DFT results

Task: estimate the r2SCAN+D3(BJ)-ATM result for the (001) surface plane of LaAuZn2 (No. 63) (slab thickness = 10.1 Å).
Answer: vacuum work function 3.9 eV